Computed values

crystal; space group; case; method; remark; result
CeRuAsO; P4/nmm; (100) surface, 4.1 Å film; MS-B86bl; doubtful: it includes the strain energy of another functional's geometry; E_surf 1.29 J m-2
HgZnSTe; #24; -; HSE06; -; "theoretical maximum gap around the Fermi energy 1.180 eV; theoretical E_gap (HOMO-LUMO) 1.180 eV"